Computed values

Q: What does BEEF-vdW give for WMnO4 (space group P2/c)?
A: The Mn spin magnetic moment ms is 4.08 μ_B.
Experimentally, it has an ordered moment of 4.42 μB (for Mn).